MACE-MPA-0 (machine-learned potential) gives a (11-20)-oriented surface of trigonal Nb4CNS2 [P-3m1] (8.3 Å film) an E_surf of 1.42 J m-2.
CHGNet 0.3.0 (machine-learned potential) gives a (10-10)-oriented surface of hexagonal CuBi [P6_3/mmc] (7.5 Å film) an E_surf of 0.37 J m-2.
r2SCAN predicts that a (010)-oriented surface of monoclinic Al2Se3 [Cc] (13.4 Å film) has an E_surf of 0.47 J m-2.
PBEsol gives the (100) surface of TiNiGe2 [Pmn21] (7.7 Å film) an E_surf of 1.30 J m-2.
PBE predicts that a (010)-oriented surface of h-TiAl2 (12.1 Å film) (remark: doubtful: it includes the strain energy of another functional's geometry) has an E_surf of 1.54 J m-2.
PBEsol predicts that a (110)-oriented surface of orthorhombic ordered Zr0.5Ti0.5Si2 [F222] (8.5 Å film) has an E_surf of 2.26 J m-2.
PBEsol predicts that a (10-10)-oriented surface of trigonal Hf2CN [P-3m1] (11.0 Å film) has an E_surf of 2.77 J m-2.
PBEsol+D3 gives a (0001)-oriented surface of β-Si3N4 (4.4 Å film) (remark: doubtful: it includes the strain energy of another functional's geometry) an E_surf of 3.33 J m-2. As measured, Si3N4 (phase not stated) has a mean surface energy of 1.8 J/m² (clean powder).